First-principles data

r2SCAN with HSE06 band edges predicts that the point defect V_Rb in monoclinic RbBS3 (space group P21/c) (remark: further charges may be stable) has a 300 K emission peak width (FWHM) for capture of a CBM electron by the 0 charge state of 0.49 eV.
r2SCAN with HSE06 band edges predicts that the point defect V_As in cubic TaRuAs (space group F-43m) has a charge-state transition level (+/0) referenced to the VBM of 0.74 eV, a donor ionization energy (+/0) of 0.59 eV, an acceptor ionization energy (0/−) of 0.85 eV, a charge-state transition level (0/−) under the CBM of 0.48 eV, a charge-state transition level (−/2−) referenced to the VBM of 1.04 eV and a charge-state transition level (−/2−) under the CBM of 0.28 eV.